1. Ca2TaMoO6 (P21/c): r2SCAN+U net magnetic moment 0.00 μB per atom
2. hexagonal CsSmO2 (P6_3/mmc, #194): r2SCAN shear modulus 40 GPa, Young's modulus 102 GPa
3. monoclinic ordered Sc0.125Ga0.875N (Cm, #8): r2SCAN volume 11.7 Å³ per atom
4. Cs8K8Pb15RhCl48 (P-1): HSE06 calculated least direct gap 2.25 eV
5. orthorhombic Ti2ZnN (Cmcm, #63): r2SCAN+rVV10 formation energy -1.22 eV per atom
6. rhombohedral Sc3MgAg4 (0001) (R-3m, #166): r2SCAN work function 3.85 eV
7. cubic Sc4MgRh (1 1 0) (F-43m, #216): r2SCAN surface energy 1.28 J/m²
8. cubic La3MgN (2 1 0) (Pm-3m, #221): r2SCAN work function 2.61 eV
9. nadorite (PbSbO2Cl), (1 3 0) face: band alignment in G0W0 (on r2SCAN's bands) (remark: about 0.9 eV more on a face of like energy) ionisation energy by G0W0 6.59 eV, electron affinity by G0W0 at the most stable face 3.27 eV
10. Rh3ZnAl2 (P-3m1), (01-12) surface: the study of adsorption in HSE06+D4 (starting from r2SCAN's structures) adsorption energy of H by HSE06+D4 -0.64 eV, adsorption energy of CO by HSE06+D4 -2.222 eV, adsorption energy of H less that of CO by HSE06+D4 1.58 eV
11. triclinic LiMg5In4 (P-1, #2): r2SCAN formation energy -0.16 eV per atom
12. SrMg5Ge2 (Immm), (010) surface: r2SCAN surface energy 0.69 J/m²